{"compound": "FeMnTi", "space_group": "Imma, no. 74", "method": "r²SCAN", "ΔE_f [eV/atom]": -0.15}
{"compound": "Ca9Ge3N2", "space_group": "P-3m1, no. 164", "method": "r²SCAN", "ΔE_f [eV/atom]": -0.81}
{"compound": "CoInCr4Se8", "space_group": "F-43m", "method": "r²SCAN", "ΔE_f [eV/atom]": -0.74}
{"compound": "Al3Cu2FeZrHf2", "space_group": "Amm2, no. 38", "method": "r²SCAN", "ΔE_f [eV/atom]": -0.39}